Calculated properties

Calculations on a surface As atom (bonded to 3 In; level with the surface's top heavy atom; one of 6 alike) of clean (110) surface of InAs with HSE06 ΔSCF on r2SCAN+rVV10 geometries (remark: its calibration, in a metal, may not carry over) yield an As 3d5/2 BE (vs. E_vac, one-point calibration to experiment) of 45.25 eV.

Calculations on InP (F-43m) with Be on 3.12% of the In sites (6.1×10²⁰ cm⁻³) (periodic array of neutral dopants, at the undoped r2SCAN+rVV10 lattice, no spin-orbit coupling) with r2SCAN meta-GGA (remark: not checked against measurements) yield a computed EC − EV of the undoped host of 1.076 eV.

Calculations on V_N near the Al₀.₂₅Ga₀.₇₅N/GaN(0001) interface, with the Al₀.₂₅Ga₀.₇₅N pseudomorphic (GaN (0001) Ga-face against Al₀.₂₅Ga₀.₇₅N, interface 1, 1.0 Å into Al₀.₂₅Ga₀.₇₅N, site bonded to 4 Ga) with TASK (remark: one site in one model; shallow levels aren't counted) yield a most stable defect charge state with the Fermi energy at the valence-band maximum of GaN of 1 e and a stable defect charge state at EF = EC of GaN of -1 e.

Calculations on the N dopant at the O site of amorphous Ga-Zn-O with cation ratio Ga:Zn = 2:1 (O site, original bond lengths Ga–O 1.94 Å, Zn–O 1.97 Å, Zn–O 1.98 Å, Ga–O 2.13 Å) with DD-PBE0 (remark: a learned potential made the glass; not checked against measurements, and a related check on crystals missed; one site in one model) yield an O-vacancy filling reaction energy vs. ½N₂ (q_empty = 0, q_filled = -1, EF at CBM, favorable below zero) of -1.89 eV and an O-vacancy filling reaction energy vs. ½N₂ (q_empty = +2, q_filled = -1, EF at CBM, favorable below zero) of -3.71 eV.

With transition-state theory on r2SCAN+rVV10, we obtain for the reaction Si-O + NH3 → Si-NH2 + H-O of one molecule with one Si-O bond in glassy phosphosilicate network of composition Si₃₂P₄O₇₄ with 0.125 P atoms per Si (for a single site chosen for its low-energy transition state, bond length 1.65 Å, the Si under attack bound to 4 O and the departing O to 1 P and 1 Si at 153° to that bond) (remark: not checked against measurements; the glass is a bond-switching model; may be several orders of magnitude too high; the highest of 2 saddles; rough, as the saddle's unstable mode wasn't resolved; no tunnelling or back reaction) a log10 of the rate constant in s⁻¹ from the pre-reaction complex at 25 °C of -3.3 and a log10 of the number of reactions per bond per second at 25 °C when equilibrated with the gas at 1 bar of -3.7.

With RPBE + dilute-defect thermodynamics with r2SCAN vibrations, we obtain for Si on Ni's site paired with interstitial Ni in dinickel silicide (space group Pnma, No. 62) (energetically most favorable configuration among those sampled) (remark: not checked against measurements) a log10 ceq (per lattice site) at 400 °C, stoichiometric composition of -25.5, a log₁₀ of the thermal-equilibrium defect concentration per lattice site at 400 °C for an 0.2 at.% Ni excess of -28.2 and a log₁₀ of the thermal-equilibrium defect concentration per lattice site at 400 °C for an 0.2 at.% Si excess of -17.8.

With HSE06 on r2SCAN+rVV10 geometries, we obtain for zincblende GaN with 50% Sc cation substitution (cell and ions relaxed to zero stress, single Ga₂₄Sc₂₄N₄₈ SQS cell) (remark: not checked against measurements) an energy difference from the wurtzite phase, E − E_wurtzite of 37.9 meV per formula unit.

Calculations on intact adsorbed benzaldehyde on amorphous SiO₂ with a surface OH density of 4.1 nm⁻² (adsorption density 0.69 nm⁻²) with r2SCAN on r2SCAN+rVV10 geometries (remark: one small patch, and a learned potential made the glass; the surface is metastable, as it has a lower form; at best metastable, as a reacted form is lower) yield an adsorbate-induced vacuum level shift relative to the adsorbate-free surface of 0.10 eV.

Calculations on Pt_5/Gr (lowest-energy structure found, unreacted with the surface) with r2SCAN+rVV10 (remark: this method missed its lab check) yield an Eb/n relative to isolated adatoms (positive = attractive) of 1.78 eV, an energy required to detach a single atom from the cluster onto the bare surface as an isolated adatom of 2.54 eV, a formation energy per atom relative to the bulk metal of 2.59 eV, a binding energy per atom relative to free atoms (positive = bound) of 3.52 eV and an energy required to break up into separate 3- and 2-atom clusters on the surface of 3.28 eV.

Calculations on interstitial Ru in monoclinic HfO2 (space group P21/c) (charge +3, spin 1/2, about Ci symmetry, nucleus: Hf with 7 O at 2.03 to 2.22 Å, 3.83 Å from the atom with the most spin, mean of 2 alike) with HSE06 hybrid DFT (remark: hardly checked against measurements for such a metal; the isotropic part lacks core polarization) yield a ¹⁷⁷Hf principal hyperfine coupling constant (smallest in magnitude) of 6.24 MHz, a hafnium-177 hyperfine interaction tensor eigenvalue with the middle absolute value of 6.38 MHz and a ¹⁷⁷Hf A-tensor eigenvalue of largest magnitude of 8.95 MHz.

Calculations on the reaction O-H* + Hf(NMe2)4 → O-Hf(NMe2)3* + HNMe2 (Hf(NMe2)4 = tetrakis(dimethylamido)hafnium) at a full inhibitor layer of butylphosphonic acid (bound by BuPO3H2 + OH* → PC4H10O3* + H2O; 3.4 per nm²), less one molecule per cell, on OH-terminated amorphous TiO₂ (4.1 OH nm⁻²) (1.46 nm² supercell, gas pressure 10 Pa) with transition-state theory on r2SCAN+rVV10 (remark: not checked against measurements; an unconfirmed saddle; one patch of a glass that a learned potential made; the reference layer relaxed to a lower form; the separated products may be too high; with estimated vibrations) yield a log₁₀ of the net reaction rate per surface site (s⁻¹) at 150 °C, side reactions ignored of -12.4, a log₁₀ of the net reaction rate per surface site (s⁻¹) at 250 °C, side reactions ignored of -10.3 and a log₁₀ of the net reaction rate per surface site (s⁻¹) at 350 °C, side reactions ignored of -8.9.

Calculations on the gas-phase dissociative electron attachment e⁻ + SnMe3(NSi2H6) → SnMe3⁻ + NSi2H6 with PBE0-D3(BJ)//ωB97X-D3(BJ) (remark: not checked against measurements) yield a thermochemical threshold at 0 K of 2.17 eV.

With r2SCAN+rVV10, we obtain for a Si dangling bond (backed by two C and one N) near the interface of nitrided SiO2 on 4H-SiC(11-20) (0.6 Å into the 4H-SiC from interface 1, total charge 0, reaction: Si• + HCl → Si-Cl + H) (remark: one path at one site in one model; the start is hardly a minimum; the reactants have a lower arrangement; not checked against measurements) an ETS − EIS of 0.00 eV.

With DD-RSH-CAM, we obtain for Ti replacing Al in Al₇GaN₈ (space group Cm, No. 8) (chemically ordered alloy, 4b site, 4 N neighbors, mean bond length 1.89 Å) (remark: this method missed its lab check on levels) an E_ZPL (hole capture, initial charge 0) of 3.85 eV, a lattice relaxation energy for hole capture by the 0 charge state of 0.90 eV, an average vibrational quantum for hole capture by a center of charge 0 of 87 meV, a Huang–Rhys factor S (lower bound, hole capture, q = 0) of 10.3, a crossing-point barrier for nonradiative multiphonon hole capture by the center in charge state 0 of 2.43 eV and a PL band maximum ħω_max for radiative capture of a VBM hole in charge state 0 of 2.96 eV.

Calculations on Al(CH₃)₃* dissociation into Al(CH₃)₂* and CH₃* on Br-precovered Mo(110) (5.3 Br/nm²) (simulation cell of 1.12 nm² in the surface plane) with rev-vdW-DF2 (remark: this method missed its lab check on clean surfaces' barriers; the layer rearranges into a higher form than its reference, and a lower one may exist) yield a saddle-point energy with respect to the gaseous reactant of -0.88 eV.

Calculations on a bilayer of WSSe (S-W-Se from the bottom) on WSe2 in AbA BaB stacking (sites lettered from the bottom, anions in capitals, strained to a common lattice) with rev-vdW-DF2 (remark: not checked against measurements) yield a potential step ΔV (upper minus lower vacuum) of 635.9 mV, an interlayer shear mode of rigid layers of 15.9 cm-1 and an out-of-plane rigid-layer mode frequency of 28.1 cm-1.

Calculations on Hf replacing Mg in magnesium oxide with r2SCAN meta-GGA (remark: the spin is unsure) yield a number of unpaired spins in charge state +2 of 0.0, a number of unpaired spins in charge state +1 of 1, a number of unpaired spins in charge state 0 of 2, a local magnetic moment on the Hf atom in charge state +1, within its PAW sphere of 0.68 μ_B and a local magnetic moment on the Hf atom in charge state 0, within its PAW sphere of 1.16 μ_B.

Calculations on interstitial F in amorphous In-Ga oxide (In:Ga = 2:1) (at a site where it rests at charge -1 as a fluoride ion, with F bonded to Ga at 2.19 Å, In at 2.25 Å, In at 2.32 Å, Fermi level at the conduction band minimum, against ½F2) with DD-PBE0 (remark: a learned potential made the glass; not checked against measurements; one site in one model) yield a formation energy at charge -1 of -3.06 eV.

Calculations on Ti at the Σ9 (221)[11̄0] symmetric tilt boundary in face-centred cubic Rh (substitutional (Rh replaced), solute loading 1.15 atoms per nm²) with r2SCAN + Landauer transport (remark: this method missed its lab check on pure metals' clean boundaries; may not be converged) yield a solute-induced increase in specific grain boundary resistance of 0.052 fΩ m², a RA of 0.456 fΩ m², a mean reflection coefficient for electrons of 50.8 % and a Landauer G/A of 1.112 ×10¹⁵ S/m².

Calculations on a zirconium–oxygen divacancy in HZO (space group Pc, No. 7) (polar orthorhombic phase, Hf and Zr in alternate (001) planes, charge -3, spin 1/2, on the O site with 1 Hf and 2 Zr at a mean 2.11 Å, about C1 symmetry, nucleus: O with 2 Hf at 2.13 to 2.22 Å and 2 Zr at 2.13 to 2.33 Å, 2.13 Å from the atom with the most spin) with r2SCAN on HSE06 geometries (remark: in a test radical the isotropic part was over 25% off the all-electron value) yield an isotropic ¹⁷O HFCC of -19.4 MHz and an anisotropic ¹⁷O hyperfine coupling constant b (A∥ = a + 2b) of -5.74 MHz.

Calculations on wz-AlN:Ca,Si with 8.33% Ca and 8.33% Si as percentages of all cation sites ((0001) film, -2% biaxial strain, one Al₄₀Ca₄Si₄N₄₈ SQS, lowest-barrier unconstrained switching path found, 48 f.u.) with DFT (PBEsol) (remark: not checked against measurements) yield an activation barrier for ferroelectric switching of 84.0 meV per formula unit.

With binary-encounter-Bethe (BEB) theory on Hartree-Fock orbitals with an ωB97M-V threshold, we obtain for gaseous MoO(OH)2 (name: dihydroxooxomolybdenum) (remark: not checked against measurements; Hartree-Fock's electronic state may differ from DFT's; a ground state's spin is unsure) a total cross section for ionization by electron impact at 70 eV of 8.72 Å², a total cross section for ionization by electron impact at 100 eV of 8.95 Å², a total cross section for ionization by electron impact at 200 eV of 7.71 Å², a total cross section for ionization by electron impact at 500 eV of 4.84 Å² and a total cross section for ionization by electron impact at 1000 eV of 3.02 Å².

With RPBE on rescaled rev-vdW-DF2 geometries, we obtain for N at a subsurface interstitial site of Al-terminated RuAl(100) (9.8 N/nm² adlayer (7 per cell), weakest-bound atom placed in its most stable position 2.15 to 4.3 Å beneath the surface, all others adsorbed) (remark: the same calculation in rev-vdW-DF2 missed its lab check on pure metals) a relative energy vs. surface N of 1.47 eV.

With harmonic transition-state theory on rev-vdW-DF2, we obtain for the elementary step cyclo[C(O)CH₂CHCHCHCHCHCH]* + O* -> cyclo[C(O)CHCHCHCHCHCHCH]* + OH* on the Cu(111) surface (remark: this method missed its lab check on barriers) a common logarithm of the rate constant of the forward reaction in s⁻¹ per site, at 200 °C and unit coverages of 6.8, a common logarithm of the rate constant of the forward reaction in s⁻¹ per site, at 300 °C and unit coverages of 7.9, a common logarithm of the rate constant of the forward reaction in s⁻¹ per site, at 400 °C and unit coverages of 8.7 and a 300 °C reverse rate constant per site at unit coverages, log10(k/s⁻¹) of 4.0.

Calculations on a Ga atom (bonded to 4 O; to 5 O without the defect; 2.86 Å from the defect) at an O vacancy holding one H (charge -1; as H on metal; the missing O was bonded to 2 Ga and 2 Zn; nearest metals Ga at 1.4 Å, Ga at 1.7 Å, Ga at 2.1 Å, Ga at 3.0 Å and Ga at 3.6 Å) in amorphous Ga-Zn oxide (Ga:Zn = 5:1) with r2SCAN meta-GGA (remark: not checked against measurements; a learned potential made the glass; metals trap two of the electrons, and in HSE06 such forms are almost never as stable as charge +1; without the cell's charged background, about 0.2 eV higher per unit of positive charge; with the core hole its sign may differ) yield an initial-state Ga 1s binding energy relative to the average for gallium in the defect-free film of -0.43 eV and a Ga 1s binding energy shift in the initial-state approximation, relative to the same atom without the defect of -0.04 eV.

Calculations on randomly placed Si atoms on Pd sites in palladium silicide (space group P6̄2m, No. 189) (defect-to-lattice-site ratio 3.2:100, corresponding to 5% of the palladium positions) with DFT (PBEsol) (remark: a cell changed shape, which a film might not allow) yield a theoretical density of 9.29 g cm⁻³ and a volumetric strain with respect to the ideal crystal with an equal number of sites (error bar of at least 0.5 percentage points) of 0.2 %.

Calculations on one Li atom on free-standing monolayer 1T-HfSe2 with one Se vacancy in the upper face with RPBE on r2SCAN+rVV10 geometries (remark: not checked against measurements; may not be converged; a trap on the path costs more to leave) yield a permeation barrier through the sheet from the upper side, relative to the adsorption site where the atom lands of 1.23 eV and a penetration barrier from below, relative to the landing site of 1.65 eV.

Calculations on a Ge interstitial defect in gallium nitride (at the global minimum of its migration energy profile) with DFT (PBEsol) (remark: a rival form or path lies close; not checked against measurements) yield a ΔV_rel (q = +2, EF = EV) of 21.2 Å³ and a relaxation volume in charge state +2 with the Fermi level at the conduction band minimum of 32.4 Å³.

Calculations on AlCp(CH₃CH(CH₂)CH₃)2(ad) → Al(CH₃CH(CH₂)CH₃)2(ad) + Cp(ad) on Al₃Sc(111) (Al/Sc-terminated) with harmonic transition-state theory on rev-vdW-DF2 (remark: this method missed its lab check on barriers) yield a log10 of the rate constant of the forward reaction in s⁻¹ at 200 °C of 12.5, a log10 of the rate constant of the forward reaction in s⁻¹ at 300 °C of 12.6, a log10 of the rate constant of the forward reaction in s⁻¹ at 400 °C of 12.6, a 300 °C reverse rate constant per site at unit coverages, log10(k/s⁻¹) of 1.8 and a log10 of the reaction probability per gas-surface collision at 300 °C of 0.0.

Calculations on the removal of one surface atom as GaBr3(g) on originally adsorbate-free amorphous InGaZnO₄ following an uptake of 12.0 HBr per nm² (lateral cell area of 1.16 nm²) with r2SCAN+rVV10 (remark: not checked against measurements; a rebuilt layer, which a real surface needn't reach; an upper bound; one patch of a glass that a learned potential made) yield a lowest removal energy found among the sites, with any ligands supplied by the surface of 2.60 eV.

Calculations on the gas-phase reaction ZrF(OMe)3 → Zr(OMe)3 + F with CCSD(T)//PBE0-D3(BJ) (remark: not checked against measurements) yield a ΔH_diss(298 K) of the bond of 642.9 kJ/mol.

With r2SCAN+rVV10, we obtain for antipolar orthorhombic (Pbca) Hf₀.₅Zr₀.₅O₂ doped with 18.8 cat.% Y, charge-compensated by oxygen vacancies on 4.69% of the O sites (cell and ions relaxed to zero stress, single Hf₁₃Zr₁₃Y₆O₆₁ SQS cell) (remark: not checked against measurements; the polar phase is strongly distorted; a more distorted form of the stress-free polar phase is lower; the antipolar phase is strongly distorted; a more distorted form of the stress-free antipolar phase is lower) a ΔE vs. Pca2_1 of -24.3 meV per formula unit.